Simulation summary

formula, symmetry, case, functional, remark, calculated band gap [eV]
Al5P3As2, R3m, +2.4% biaxial strain in the (0001) plane, SCAN0, -, 2.90
TiGeO4, I41/a, on the lattice of HfGeO4, HSE06, -, 3.72
ZnSiN2, R3m, -, HSE06, -, 2.04
HfZrCo2Zn, Imm2, +2.25% uniaxial strain along [010], OFR2, -, 0.00
InNiF6, R-3, +3% uniaxial strain along [0001], HSE06, "doubtful: the run may have ended in a false, metastable or unconverged electronic or spin state", 1.95
TaNSe, R-3m, -, LDA, doubtful: the gap is so narrow that the bands may be crossed or inverted, 0.04
Al2TeSe4, I4/m, "-3% uniaxial strain along [110], other dimensions held", HSE06, -, 2.23
RhGeO4, Cmmm, +1% uniaxial strain along [010], PBEsol+DMFT, -, 0.00
MgScSi2, P4/mmm, -, HSE06, -, 0.00
MgTiIrGa, F-43m, "+2% uniaxial strain along [111], other dimensions held", PBEsol, -, 0.94
LiYCl4, C2/m, +2% uniaxial strain along [010], DD-r2SCANH+SOC, -, 7.14
SrMgNH, R3m, -, DSH, -, 3.17